Relaxed structures from a DFT study of the ligand transfer F* + GeCl4 → Cl* + GeFCl3, which hands Cl to a top Sc atom (originally bonded to 5 F) on ScF3(100) at its fivefold site

They can include metastable forms and reference structures, such as a clean host or a free molecule. Learned potentials proposed many of the starting structures, and made any amorphous part.

A slab (Cl4F90GeSc30), relaxed in r2SCAN+rVV10 with the first 35 atoms held:
125
Lattice="12.7155 0 0 0 12.7155 0 0 0 30" pbc="T T F"
F 8.837 1.39 6.002
F 1.21 3.934 6.002
F 6.298 6.477 6
F 11.379 9.02 6.001
F 3.749 11.561 6.002
Sc 8.912 1.263 7.825
Sc 1.282 3.806 7.824
Sc 6.368 6.349 7.822
Sc 11.455 8.892 7.823
Sc 3.825 11.435 7.824
F 10.866 0.598 7.906
F 0.639 1.844 7.917
F 3.237 3.141 7.907
F 5.725 4.387 7.915
F 8.323 5.684 7.906
F 10.812 6.931 7.918
F 0.694 8.227 7.902
F 3.183 9.474 7.919
F 5.78 10.771 7.904
F 8.268 12.017 7.918
F 4.487 0.663 8.087
F 6.963 1.904 8.101
F 9.573 3.205 8.089
F 12.049 4.447 8.099
F 1.943 5.748 8.091
F 4.419 6.989 8.096
F 7.029 8.292 8.088
F 9.506 9.533 8.1
F 12.117 10.835 8.087
F 1.877 12.076 8.102
Sc 0.005 0.001 8.293
Sc 5.091 2.544 8.293
Sc 10.177 5.087 8.293
Sc 2.548 7.63 8.292
Sc 7.634 10.173 8.293
F 9.018 1.205 9.988
F 1.346 3.717 9.992
F 6.452 6.237 10.001
F 11.527 8.829 9.978
F 3.879 11.316 9.975
F 12.624 0.103 10.211
F 5.007 2.728 10.192
F 9.998 5.172 10.199
F 2.47 7.763 10.208
F 7.549 10.258 10.208
F 12.085 4.509 11.847
F 4.512 0.625 11.938
F 7.013 1.995 11.866
Sc 11.46 8.902 11.934
Sc 3.82 11.446 11.927
Sc 8.895 1.274 11.954
Sc 1.275 3.819 11.97
Sc 6.378 6.351 11.968
F 4.484 7.058 11.984
F 9.566 9.603 12.039
F 1.92 12.131 12.001
F 3.161 3.105 12.141
F 1.986 5.711 12.053
F 10.749 7.022 12.059
F 7.08 8.248 12.054
F 12.138 10.792 12.079
F 8.209 12.1 12.095
F 10.783 0.59 12.234
F 0.591 1.927 12.187
Sc 5.094 2.539 12.22
F 9.608 3.172 12.166
F 5.671 4.469 12.246
Sc 10.202 5.093 12.215
F 0.626 8.213 12.207
F 3.134 9.57 12.208
F 5.698 10.751 12.211
Sc 0 0.008 12.271
F 8.268 5.657 12.279
Sc 2.565 7.63 12.269
Sc 7.638 10.178 12.272
F 8.674 1.274 14.002
F 0.995 3.979 14.007
F 6.288 6.486 14.016
F 11.369 8.868 14.025
F 3.767 11.648 14.005
F 5.412 2.195 14.143
F 10.591 5.212 14.173
F 2.656 7.569 14.223
F 7.707 10.19 14.232
F 0.078 12.618 14.225
F 3.311 3.286 14.837
F 9.592 3.22 15.777
F 8.417 5.718 15.782
Sc 1.609 3.74 15.887
Sc 11.485 8.896 15.942
Sc 3.801 11.503 15.919
F 10.726 0.709 16.044
Sc 8.801 1.353 15.952
Sc 4.86 2.664 16.044
F 5.722 4.487 16
Sc 6.487 6.374 15.952
F 0.808 1.921 16.082
Sc 10.357 5.041 16.14
F 0.642 8.248 16.113
F 7.074 8.255 16.148
F 3.246 9.61 16.116
F 6.909 2.022 16.214
F 2.059 5.652 16.209
F 12.09 10.754 16.245
F 5.685 10.909 16.173
F 8.258 12.178 16.23
Sc 12.673 0.051 16.341
F 4.365 0.702 16.319
F 4.611 7.011 16.283
F 9.622 9.522 16.268
F 1.937 12.055 16.312
F 12.255 4.4 16.372
F 10.887 6.997 16.412
Sc 2.639 7.627 16.352
Sc 7.653 10.216 16.37
F 3.199 3.166 17.174
F 9.494 4.685 18.04
F 12.552 0.16 18.166
F 2.523 7.737 18.177
F 7.582 10.175 18.201
Cl 8.988 1.987 18.549
Cl 7.096 6.043 18.523
Cl 5.977 3.091 18.878
Ge 7.998 3.991 18.95
Cl 8.553 4.27 20.961

A slab (Cl4F90GeSc30), relaxed in r2SCAN+rVV10 with the first 35 atoms held:
125
Lattice="12.7155 0 0 0 12.7155 0 0 0 30" pbc="T T F"
F 8.837 1.39 6.002
F 1.21 3.934 6.002
F 6.298 6.477 6
F 11.379 9.02 6.001
F 3.749 11.561 6.002
Sc 8.912 1.263 7.825
Sc 1.282 3.806 7.824
Sc 6.368 6.349 7.822
Sc 11.455 8.892 7.823
Sc 3.825 11.435 7.824
F 10.866 0.598 7.906
F 0.639 1.844 7.917
F 3.237 3.141 7.907
F 5.725 4.387 7.915
F 8.323 5.684 7.906
F 10.812 6.931 7.918
F 0.694 8.227 7.902
F 3.183 9.474 7.919
F 5.78 10.771 7.904
F 8.268 12.017 7.918
F 4.487 0.663 8.087
F 6.963 1.904 8.101
F 9.573 3.205 8.089
F 12.049 4.447 8.099
F 1.943 5.748 8.091
F 4.419 6.989 8.096
F 7.029 8.292 8.088
F 9.506 9.533 8.1
F 12.117 10.835 8.087
F 1.877 12.076 8.102
Sc 0.005 0.001 8.293
Sc 5.091 2.544 8.293
Sc 10.177 5.087 8.293
Sc 2.548 7.63 8.292
Sc 7.634 10.173 8.293
F 8.919 1.172 10
F 1.31 3.701 9.972
F 6.422 6.22 9.973
F 11.522 8.779 9.972
F 3.864 11.322 9.968
F 12.704 0.125 10.207
F 5.077 2.682 10.208
F 10.104 5.214 10.211
F 2.463 7.765 10.208
F 7.574 10.32 10.204
Sc 1.267 3.809 11.925
Sc 6.357 6.35 11.925
Sc 11.448 8.894 11.923
Sc 3.824 11.437 11.92
F 4.422 0.65 11.961
Sc 8.905 1.261 11.971
F 9.493 3.198 12.026
F 12.057 4.405 12.025
F 1.861 5.74 12.011
F 4.427 6.947 11.987
F 6.966 8.273 11.957
F 9.524 9.498 11.986
F 12.063 10.816 11.992
F 10.826 0.663 12.097
F 6.976 1.866 12.137
F 3.183 3.223 12.117
F 1.898 12.041 12.069
F 0.676 1.897 12.216
F 5.76 4.441 12.232
F 8.268 5.761 12.213
F 10.846 6.984 12.189
F 0.642 8.297 12.222
F 3.214 9.528 12.195
F 5.734 10.83 12.166
F 8.298 12.062 12.231
Sc 5.076 2.538 12.268
Sc 10.168 5.082 12.277
Sc 2.544 7.624 12.272
Sc 7.633 10.157 12.267
Sc 12.714 12.709 12.27
F 9.028 1.348 14.03
F 1.26 3.93 13.997
F 6.282 6.54 13.99
F 11.351 9.041 13.99
F 3.844 11.571 13.977
F 4.925 2.443 14.215
F 10.245 5.016 14.234
F 2.623 7.526 14.228
F 7.663 9.966 14.216
F 12.627 12.614 14.228
Sc 1.257 3.816 15.915
Sc 6.343 6.368 15.902
Sc 11.434 8.903 15.903
Sc 3.816 11.448 15.89
Sc 8.885 1.259 15.976
F 6.982 1.877 15.959
F 8.289 12.069 15.966
F 0.616 1.941 16.07
F 5.703 4.49 16.065
F 8.208 5.721 16.117
F 10.84 7.024 16.147
F 0.596 8.277 16.08
F 5.683 10.802 16.111
F 1.932 12.034 16.054
F 9.521 3.137 16.228
F 3.204 9.575 16.155
F 4.411 0.572 16.332
Sc 5.073 2.535 16.339
F 3.102 3.173 16.288
F 12.128 4.42 16.316
F 1.889 5.67 16.251
F 4.492 6.967 16.308
F 6.977 8.199 16.339
F 9.579 9.483 16.299
F 12.051 10.744 16.324
F 10.752 0.623 16.368
Sc 10.161 5.077 16.378
Sc 2.538 7.627 16.373
Sc 7.629 10.165 16.357
Sc 0.003 12.702 16.364
F 0.33 0.05 18.169
F 5.299 2.599 18.16
F 10.084 5.18 18.207
F 2.431 7.713 18.2
F 7.588 10.387 18.178
Cl 8.151 1.254 18.623
Cl 11.289 2.297 19.496
Cl 10.471 11.568 19.476
Ge 9.856 0.815 19.895
Cl 9.163 0.963 21.874

A slab (Cl4F90GeSc30), relaxed in r2SCAN+rVV10 with the first 35 atoms held:
125
Lattice="12.7155 0 0 0 12.7155 0 0 0 30" pbc="T T F"
F 8.837 1.39 6.002
F 1.21 3.934 6.002
F 6.298 6.477 6
F 11.379 9.02 6.001
F 3.749 11.561 6.002
Sc 8.912 1.263 7.825
Sc 1.282 3.806 7.824
Sc 6.368 6.349 7.822
Sc 11.455 8.892 7.823
Sc 3.825 11.435 7.824
F 10.866 0.598 7.906
F 0.639 1.844 7.917
F 3.237 3.141 7.907
F 5.725 4.387 7.915
F 8.323 5.684 7.906
F 10.812 6.931 7.918
F 0.694 8.227 7.902
F 3.183 9.474 7.919
F 5.78 10.771 7.904
F 8.268 12.017 7.918
F 4.487 0.663 8.087
F 6.963 1.904 8.101
F 9.573 3.205 8.089
F 12.049 4.447 8.099
F 1.943 5.748 8.091
F 4.419 6.989 8.096
F 7.029 8.292 8.088
F 9.506 9.533 8.1
F 12.117 10.835 8.087
F 1.877 12.076 8.102
Sc 0.005 0.001 8.293
Sc 5.091 2.544 8.293
Sc 10.177 5.087 8.293
Sc 2.548 7.63 8.292
Sc 7.634 10.173 8.293
F 8.967 1.132 10.002
F 1.35 3.727 9.972
F 6.403 6.215 9.973
F 11.467 8.833 9.997
F 3.865 11.333 9.969
F 12.616 0.096 10.206
F 5.014 2.696 10.208
F 10.1 5.203 10.206
F 2.53 7.745 10.209
F 7.643 10.352 10.201
Sc 1.277 3.814 11.928
Sc 6.366 6.353 11.925
F 6.956 8.287 11.877
Sc 3.811 11.445 11.923
F 4.379 0.666 12.009
Sc 8.899 1.263 11.971
F 6.96 1.841 11.98
F 9.494 3.193 11.991
F 12.062 4.402 12.013
F 1.866 5.743 12.036
Sc 11.451 8.887 11.97
F 1.882 12.008 11.984
F 0.694 1.894 12.107
F 4.437 6.94 12.058
F 10.853 6.966 12.145
F 0.668 8.322 12.101
F 9.511 9.484 12.149
F 12.017 10.828 12.101
F 5.739 10.881 12.082
F 10.819 0.679 12.247
F 3.195 3.239 12.208
F 5.781 4.444 12.239
F 8.275 5.764 12.192
F 3.252 9.524 12.214
Sc 7.617 10.164 12.222
Sc 0.003 0.001 12.26
Sc 5.09 2.542 12.27
Sc 10.173 5.073 12.274
Sc 2.547 7.63 12.277
F 8.317 12.051 12.284
F 8.794 1.483 14.015
F 1.184 3.877 14.001
F 6.366 6.591 13.995
F 11.527 8.83 14.02
F 3.835 11.552 14.01
F 0.242 0.022 14.195
F 5.148 2.421 14.222
F 10.207 4.989 14.231
F 2.52 7.547 14.236
F 7.308 9.923 14.165
F 8.194 12.053 15.714
F 9.477 9.491 15.755
F 10.801 0.618 15.865
Sc 8.904 1.226 15.95
Sc 1.268 3.817 15.921
Sc 6.353 6.388 15.906
Sc 3.815 11.456 15.931
Sc 11.403 8.912 15.967
F 12.066 10.791 15.962
F 3.147 3.185 16.088
F 5.748 4.509 16.078
F 8.212 5.745 16.142
F 3.206 9.576 16.1
Sc 7.621 10.165 16.148
F 4.49 6.988 16.209
F 10.789 7.026 16.183
F 4.454 0.583 16.281
F 7.036 1.849 16.29
F 0.671 1.95 16.265
F 9.529 3.091 16.282
F 12.125 4.427 16.266
F 1.896 5.665 16.293
F 0.566 8.284 16.256
F 1.975 12.053 16.331
Sc 12.711 12.707 16.299
Sc 5.104 2.551 16.359
Sc 10.161 5.063 16.386
Sc 2.517 7.636 16.384
F 6.975 8.243 16.425
F 5.685 10.808 16.35
F 8.276 10.512 17.977
F 12.407 12.599 18.107
F 5.021 2.696 18.182
F 10.098 5.139 18.212
F 2.608 7.74 18.208
Cl 9.127 0.416 18.588
Cl 10.844 9.507 18.614
Ge 9.54 11.115 19.455
Cl 8.02 10.399 20.748
Cl 10.994 11.813 20.868

A slab (ClF89Sc30), relaxed in r2SCAN+rVV10 with the first 35 atoms held:
120
Lattice="12.7155 0 0 0 12.7155 0 0 0 30" pbc="T T F"
F 8.837 1.39 6.002
F 1.21 3.934 6.002
F 6.298 6.477 6
F 11.379 9.02 6.001
F 3.749 11.561 6.002
Sc 8.912 1.263 7.825
Sc 1.282 3.806 7.824
Sc 6.368 6.349 7.822
Sc 11.455 8.892 7.823
Sc 3.825 11.435 7.824
F 10.866 0.598 7.906
F 0.639 1.844 7.917
F 3.237 3.141 7.907
F 5.725 4.387 7.915
F 8.323 5.684 7.906
F 10.812 6.931 7.918
F 0.694 8.227 7.902
F 3.183 9.474 7.919
F 5.78 10.771 7.904
F 8.268 12.017 7.918
F 4.487 0.663 8.087
F 6.963 1.904 8.101
F 9.573 3.205 8.089
F 12.049 4.447 8.099
F 1.943 5.748 8.091
F 4.419 6.989 8.096
F 7.029 8.292 8.088
F 9.506 9.533 8.1
F 12.117 10.835 8.087
F 1.877 12.076 8.102
Sc 0.005 0.001 8.293
Sc 5.091 2.544 8.293
Sc 10.177 5.087 8.293
Sc 2.548 7.63 8.292
Sc 7.634 10.173 8.293
F 8.956 1.143 9.993
F 1.325 3.701 9.974
F 6.412 6.202 9.974
F 11.518 8.771 9.977
F 3.902 11.322 9.979
F 12.654 0.124 10.208
F 5.041 2.699 10.207
F 10.116 5.255 10.206
F 2.472 7.766 10.209
F 7.547 10.364 10.196
F 6.986 8.281 11.835
F 9.537 3.192 11.913
Sc 1.275 3.804 11.93
Sc 6.37 6.363 11.926
Sc 11.452 8.88 11.93
Sc 3.826 11.444 11.932
F 4.449 0.647 11.997
Sc 8.911 1.266 11.969
F 6.982 1.886 12.033
F 12.075 4.436 12.021
F 1.9 5.729 12.012
F 4.448 6.977 12.008
F 9.531 9.521 11.982
F 12.083 10.795 12.006
F 1.911 12.06 11.99
F 10.817 0.622 12.202
F 0.656 1.897 12.202
F 3.182 3.193 12.156
F 5.747 4.467 12.249
F 8.267 5.74 12.21
F 10.828 6.98 12.215
F 0.639 8.269 12.225
F 3.204 9.537 12.202
Sc 7.634 10.159 12.219
F 5.731 10.819 12.232
F 8.286 12.06 12.209
Sc 5.094 2.55 12.266
Sc 10.171 5.065 12.268
Sc 2.553 7.624 12.271
Sc 0.007 12.698 12.27
F 8.918 1.546 13.991
F 1.238 3.922 13.999
F 6.352 6.652 14.001
F 11.335 9.003 14.001
F 3.768 11.588 14.007
F 5.051 2.469 14.217
F 10.191 4.915 14.224
F 2.634 7.525 14.228
F 7.583 9.686 14.154
F 0.103 12.543 14.217
F 8.223 11.984 15.037
Sc 8.827 1.062 15.909
Sc 1.263 3.792 15.916
Sc 6.398 6.479 15.918
Sc 11.424 8.825 15.909
Sc 3.812 11.483 15.922
F 10.739 0.486 16.006
F 6.987 1.804 16.115
F 0.647 1.903 16.091
F 5.762 4.581 16.054
F 8.23 5.763 16.132
F 10.8 6.957 16.136
F 0.589 8.221 16.07
F 3.235 9.585 16.129
Sc 7.697 10.33 16.071
F 5.729 10.838 16.146
F 3.132 3.18 16.183
F 9.547 9.513 16.249
F 4.43 0.61 16.306
Sc 5.115 2.598 16.346
F 9.482 2.966 16.303
F 12.113 4.374 16.271
F 1.906 5.655 16.264
F 4.534 7.034 16.307
F 12.07 10.669 16.297
F 1.953 12.026 16.291
Sc 10.126 4.936 16.365
Sc 2.552 7.624 16.363
F 7.024 8.359 16.435
Sc 12.685 12.661 16.353
Cl 8.26 12.03 17.83
F 12.623 0.094 18.174
F 5.155 2.74 18.168
F 10.09 5.108 18.184
F 2.46 7.756 18.185

A slab (Cl4F90GeSc30), relaxed in r2SCAN+rVV10 with the first 35 atoms held:
125
Lattice="12.7155 0 0 0 12.7155 0 0 0 30" pbc="T T F"
F 8.837 1.39 6.002
F 1.21 3.934 6.002
F 6.298 6.477 6
F 11.379 9.02 6.001
F 3.749 11.561 6.002
Sc 8.912 1.263 7.825
Sc 1.282 3.806 7.824
Sc 6.368 6.349 7.822
Sc 11.455 8.892 7.823
Sc 3.825 11.435 7.824
F 10.866 0.598 7.906
F 0.639 1.844 7.917
F 3.237 3.141 7.907
F 5.725 4.387 7.915
F 8.323 5.684 7.906
F 10.812 6.931 7.918
F 0.694 8.227 7.902
F 3.183 9.474 7.919
F 5.78 10.771 7.904
F 8.268 12.017 7.918
F 4.487 0.663 8.087
F 6.963 1.904 8.101
F 9.573 3.205 8.089
F 12.049 4.447 8.099
F 1.943 5.748 8.091
F 4.419 6.989 8.096
F 7.029 8.292 8.088
F 9.506 9.533 8.1
F 12.117 10.835 8.087
F 1.877 12.076 8.102
Sc 0.005 0.001 8.293
Sc 5.091 2.544 8.293
Sc 10.177 5.087 8.293
Sc 2.548 7.63 8.292
Sc 7.634 10.173 8.293
F 8.984 1.133 9.993
F 1.348 3.682 9.987
F 6.414 6.202 9.973
F 11.507 8.756 9.976
F 3.903 11.319 9.975
F 12.642 0.153 10.206
F 4.996 2.717 10.202
F 10.097 5.266 10.204
F 2.484 7.779 10.208
F 7.56 10.366 10.198
F 7.029 8.27 11.836
F 6.997 1.918 11.928
F 9.576 3.18 11.928
Sc 6.38 6.361 11.923
Sc 11.461 8.883 11.929
F 12.11 10.789 11.939
Sc 3.826 11.442 11.926
F 4.478 0.636 11.991
Sc 8.91 1.27 11.966
Sc 1.282 3.804 11.954
F 12.084 4.467 11.961
F 1.954 5.72 11.979
F 4.472 7.016 12.015
F 9.548 9.551 12.01
F 1.921 12.091 11.979
F 10.806 0.601 12.244
F 0.634 1.899 12.241
F 3.181 3.155 12.239
F 5.72 4.478 12.248
F 8.264 5.706 12.209
F 10.805 6.998 12.234
F 0.637 8.238 12.218
F 3.179 9.548 12.199
Sc 7.638 10.161 12.218
F 5.724 10.791 12.224
F 8.263 12.071 12.22
Sc 5.107 2.546 12.251
Sc 10.185 5.068 12.263
Sc 2.562 7.62 12.268
Sc 0.006 12.696 12.258
F 8.829 1.567 13.997
F 1.152 4.027 13.98
F 6.378 6.651 14
F 11.391 9.049 14.007
F 3.769 11.579 14.005
F 5.273 2.388 14.19
F 10.2 4.933 14.223
F 2.646 7.54 14.227
F 7.574 9.7 14.159
F 0.078 12.395 14.193
F 8.166 12.013 15.057
F 0.636 1.855 15.784
F 3.194 3.158 15.761
Sc 8.809 1.081 15.913
Sc 1.288 3.757 15.914
Sc 6.425 6.477 15.913
Sc 11.448 8.849 15.914
Sc 3.808 11.473 15.917
F 10.717 0.476 15.977
F 5.804 4.571 16.05
F 0.61 8.238 16.092
Sc 7.697 10.332 16.074
F 12.121 4.363 16.243
F 1.946 5.642 16.235
F 8.259 5.776 16.155
F 10.824 6.982 16.155
F 9.557 9.527 16.217
F 3.242 9.577 16.151
F 5.726 10.835 16.177
F 4.436 0.603 16.297
F 6.989 1.823 16.299
Sc 5.091 2.605 16.283
F 9.494 2.975 16.29
F 4.561 7.028 16.306
F 1.949 12.021 16.301
Sc 12.685 12.689 16.287
Sc 10.165 4.943 16.359
Sc 2.567 7.596 16.36
F 7.04 8.36 16.442
F 12.073 10.688 16.398
Cl 8.3 12.007 17.851
F 1.54 3.282 17.99
F 12.702 0.404 18.084
F 4.747 2.854 18.083
F 10.128 5.075 18.189
F 2.489 7.712 18.191
Cl 2.691 0.976 19.745
Ge 1.719 2.822 19.693
Cl 12.471 2.789 20.398
Cl 2.838 4.395 20.491

A slab (Cl4F90GeSc30), relaxed in r2SCAN+rVV10 with the first 35 atoms held:
125
Lattice="12.7155 0 0 0 12.7155 0 0 0 30" pbc="T T F"
F 8.837 1.39 6.002
F 1.21 3.934 6.002
F 6.298 6.477 6
F 11.379 9.02 6.001
F 3.749 11.561 6.002
Sc 8.912 1.263 7.825
Sc 1.282 3.806 7.824
Sc 6.368 6.349 7.822
Sc 11.455 8.892 7.823
Sc 3.825 11.435 7.824
F 10.866 0.598 7.906
F 0.639 1.844 7.917
F 3.237 3.141 7.907
F 5.725 4.387 7.915
F 8.323 5.684 7.906
F 10.812 6.931 7.918
F 0.694 8.227 7.902
F 3.183 9.474 7.919
F 5.78 10.771 7.904
F 8.268 12.017 7.918
F 4.487 0.663 8.087
F 6.963 1.904 8.101
F 9.573 3.205 8.089
F 12.049 4.447 8.099
F 1.943 5.748 8.091
F 4.419 6.989 8.096
F 7.029 8.292 8.088
F 9.506 9.533 8.1
F 12.117 10.835 8.087
F 1.877 12.076 8.102
Sc 0.005 0.001 8.293
Sc 5.091 2.544 8.293
Sc 10.177 5.087 8.293
Sc 2.548 7.63 8.292
Sc 7.634 10.173 8.293
F 8.938 1.147 9.992
F 1.316 3.685 9.975
F 6.415 6.199 9.97
F 11.519 8.767 9.976
F 3.878 11.319 9.991
F 12.678 0.13 10.207
F 5.047 2.708 10.206
F 10.115 5.251 10.207
F 2.473 7.786 10.208
F 7.566 10.362 10.195
F 6.993 8.274 11.835
F 9.525 3.194 11.921
Sc 1.272 3.806 11.929
Sc 6.366 6.359 11.919
Sc 11.452 8.881 11.928
F 4.446 0.653 11.97
Sc 8.903 1.266 11.967
F 12.071 4.433 12.031
F 1.896 5.729 11.957
F 4.447 6.981 11.999
F 9.534 9.523 11.98
F 12.084 10.795 11.998
Sc 3.824 11.443 11.956
F 1.904 12.061 12.043
F 6.978 1.887 12.055
F 10.81 0.627 12.151
F 0.652 1.904 12.227
F 3.176 3.195 12.159
F 5.742 4.466 12.24
F 8.263 5.74 12.215
F 10.824 6.981 12.215
F 0.635 8.266 12.23
F 3.195 9.532 12.241
Sc 7.634 10.156 12.216
F 5.735 10.804 12.2
F 8.279 12.061 12.219
Sc 5.086 2.547 12.264
Sc 10.167 5.066 12.269
Sc 2.549 7.618 12.265
Sc 12.714 12.703 12.266
F 8.949 1.528 13.998
F 1.257 3.977 14.006
F 6.339 6.637 13.994
F 11.33 9.006 14.002
F 3.854 11.624 14.003
F 5.046 2.493 14.219
F 10.193 4.92 14.228
F 2.591 7.396 14.215
F 7.598 9.679 14.153
F 12.691 12.58 14.214
F 8.261 11.969 15.054
Sc 8.824 1.061 15.914
Sc 1.264 3.816 15.921
Sc 6.39 6.461 15.906
Sc 11.416 8.832 15.909
F 3.211 9.537 15.85
Sc 3.797 11.459 15.947
F 10.729 0.503 16.117
F 6.985 1.801 16.112
F 0.63 1.932 16.098
F 5.756 4.567 16.082
F 8.223 5.749 16.129
F 10.785 6.964 16.145
F 0.575 8.204 16.092
Sc 7.689 10.316 16.069
F 5.74 10.814 16.111
F 1.91 12.034 16.092
F 3.128 3.197 16.206
F 4.422 0.617 16.267
Sc 5.104 2.575 16.344
F 9.476 2.973 16.304
F 12.112 4.396 16.279
F 4.529 7.02 16.305
Sc 2.557 7.645 16.327
F 9.544 9.508 16.281
F 12.058 10.674 16.304
Sc 12.691 12.67 16.343
Sc 10.122 4.941 16.364
F 1.899 5.669 16.374
F 7.034 8.33 16.426
Cl 8.209 12.029 17.848
F 2.593 8.024 18.136
F 3.657 11.159 18.082
F 0.065 0.046 18.174
F 5.168 2.683 18.178
F 10.073 5.104 18.189
Cl 5.757 9.287 19.287
Ge 4.368 10.814 19.665
Cl 5.245 12.627 20.196
Cl 2.774 10.229 20.867
